Compound; System; Theory; Remark; Mean reaction energy between zero coverage and this coverage [eV]; Coverage-averaged reaction energy, 10.0 nm⁻² → this coverage [eV]
initially bare amorphous HfO2 surface at an adsorbed HCl coverage of 15.1 nm⁻²; reaction HCl(g) → HCl(surface, split or whole), 1.20 nm² cell; HSE06//r²SCAN+rVV10; "not checked against measurements; a rebuilt layer, which a real surface needn't reach; one patch of a glass that a learned potential made"; -0.81; -0.64